Simulation summary

compound & symmetry & theory & result \\
\hline
Sr₂RuIrO₆ & No. 148 & r2SCAN meta-GGA & B/G 2.82; longitudinal sound velocity 6.04 km s⁻¹; shear-wave speed c_s 2.96 km s⁻¹; Debye sound velocity v_D 3.33 km s⁻¹; Debye temperature θ_D 430 K; minimum lattice contribution to the thermal conductivity 1.3 W/mK \\
Na₇O₂(PO₄) & No. 72 & r2SCAN meta-GGA & a-axis hole effective mass 6.6 m_0; effective mass of holes in the b direction 34 m_0 \\
Ni6RhIr & P-6m2 & r2SCAN meta-GGA & theoretical fundamental gap including spin–orbit effects 0.00 eV \\
K₃MoF₆ (potassium hexafluoromolybdate(III)) & No. 225 & r2SCAN+U & formation energy from the elements -2.95 eV/atom \\
AgIn2PSe2 & I-4m2 & r2SCAN+rVV10 shifted to the HSE06 gap & theoretical offset of the absorption onset above the band gap 0.03 eV; direct absorption onset at α = 10 μm⁻¹ 2.26 eV; α at 589 nm (direct transitions only) 7.4 per μm; theoretical maximum power conversion efficiency of a 0.5 μm thick solar cell from direct absorption 26.4 % \\
TaPdTe₂ & No. 14 & r2SCAN+rVV10 & number of electrons in occupied 4d states per Pd atom 9.2; normalized first moment of the occupied Pd 4d projected density of states about E_F -3.94 eV; number of electrons in occupied 5d states per Ta atom 4.0; normalized first moment of the occupied Ta 5d projected density of states about E_F -2.75 eV; number of electrons in occupied 5s states per Te atom 1.8; normalized first moment of the occupied Te 5s projected density of states about E_F -11.77 eV \\
C₁₂H₉CdN₃O₄ & No. 2 & r2SCAN+rVV10 & second-order elastic constant C11 26.8 GPa; second-order elastic constant C12 12.9 GPa; second-order elastic constant C13 10.4 GPa; second-order elastic constant C22 37.0 GPa; second-order elastic constant C23 14.6 GPa; second-order elastic constant C33 32.5 GPa \\
CdNiRhF₆ & No. 163 & r2SCAN+U & width of the fully spin-polarized energy window below the VBM 0.56 eV; fully spin-polarised energy range at the bottom of the conduction band 0.60 eV \\
CaMnO₂ & No. 123 & r2SCAN+U & V/N 12.3 Å³/atom \\
Ag₃CuI₄ & No. 121 & r2SCAN+rVV10 & formation energy from the elements -0.22 eV/atom \\
PdPt2Zn3 & P4/mmm & r2SCAN meta-GGA & Pd-site V_zz 6.76 ×10²¹ V/m²; electric field gradient asymmetry η at the palladium nucleus 0.00; magnitude of the Pd quadrupole coupling constant 108 MHz; frequency of the uppermost Pd NQR line 32.4 MHz \\
RbKFe2Br8 & P-1 & r2SCAN+U+rVV10 & minimum Fe–Br interatomic distance 2.35 Å; minimum K–Br interatomic distance 3.24 Å; minimum Rb–Br interatomic distance 3.37 Å \\
C₁₅H₁₃NO & No. 9 & r2SCAN+rVV10 & mean Bader charge on carbon atoms 0.10 e; mean Bader charge on hydrogen atoms 0.09 e; mean Bader charge on oxygen atoms -1.27 e; mean Bader charge on nitrogen atoms -1.34 e \\
Eu2SnO4 & Pbam & r2SCAN meta-GGA & B/G 2.28; longitudinal sound velocity 4.93 km s⁻¹; shear-wave speed c_s 2.59 km s⁻¹; Debye sound velocity v_D 2.90 km s⁻¹; Debye temperature θ_D 353 K; minimum lattice contribution to the thermal conductivity 0.94 W/mK \\
Rb₂Hf₆O₁₃ & No. 12 & r2SCAN meta-GGA & theoretical direct gap E_g,dir with spin-orbit coupling included 5.44 eV \\
PdCr₂S₄ & No. 227 & r2SCAN meta-GGA & magnetic moment on the palladium atom -0.46 μ_B; magnetic moment on the chromium atom 2.64 μ_B; magnetic moment on the sulfur atom -0.16 μ_B \\